Calculated properties

According to r²SCAN, the (100) surface of Zn2SnSiP4 in I-4 has a surface energy of 0.97 J m-2. According to HSE, CuHoBaTe3 in Cmcm (remark: 4f levels left out) has a theoretical minimum direct energy gap of 1.49 eV and a theoretical Eg (with SOC) of 0.99 eV. At the HSE level, Ti3Zn2Se2S6 in P4332 shows a theoretical minimum direct energy gap of 0.62 eV. According to HSE, AlZn2LiS4 in Pmn21 has a magnetization M of 0.00 μB/atom. At the r²SCAN level, the (0001) surface of BiRu2O6 in P-31m (remark: may be polar) shows a surface energy of 0.89 J m-2. As measured, Al2Ca2SiO7 (gehlenite, P-421m) has a formation enthalpy of -3981.7 kJ/mol, or -3.439 eV/atom (298.15 K). According to r²SCAN, Al2Ca2SiO7 in Cc has a heat of formation of -3.25 eV per atom. At the r²SCAN+U level, Ba4Mn3PoP8O32 in P-1 shows a mean atomic volume of 13.7 Å3/atom. According to r²SCANh, Pt31GeS32 in Amm2 has a theoretical electronic band gap of 0.98 eV.